DFT results

formula & space group & case & theory & remark & result \\
\hline
copper & Fm$\bar{3}$m & cleavage through a sheet of Mn on Cu sites in the (111) plane, 9.04 Mn per nm² or 1 per 2 primitive cells of the plane, neutral cell, cut between atomic planes 2.06 Å apart, with Mn in the crystal before cleaving & r²SCAN & - & Bader charge of Mn 0.53 e; shortest Mn-Cu distance 2.527 Å; magnetic moment of Mn 3.61 μB; expansion normal to the sheet 0.15 Å \\
Ta$_{5}$N$_{6}$ & P6$_{3}$/mcm & Mn$_{\mathrm{i}}$ migration & r²SCAN & - & Bader charge of Mn (in the lowest state) 1.35 e; magnetic moment of Mn (in the lowest state) 4.04 μB; relaxation volume (in the lowest state) 6.0 Å³; shortest Mn-N distance (in the lowest state) 2.17 Å \\
ScAl & Pm-3m & Mn on Al's site & r²SCAN & - & Bader charge of Mn -0.89 e; magnetic moment of Mn 3.84 μB; relaxation volume 2.1 Å³; shortest Mn-Sc distance 2.92 Å; shortest Mn-Al distance 3.32 Å \\
additional Mn atom in carbon-doped oxide (SiCOH) with one methyl per Si atom & - & charge +1, mean over cells & r²SCAN & the glass is a bond-switching model & Bader charge of Mn (at the start of migration) 0.90 e; net spin moment (at the start of migration) 6 μB; distance from Mn to its nearest atom (at the start of migration) 2.23 Å; strain energy of the glass (at the start of migration) 0.67 eV \\